1. GePdTi (10-10) (P-62m): DFT (r2SCAN) surface energy 1.79 J/m²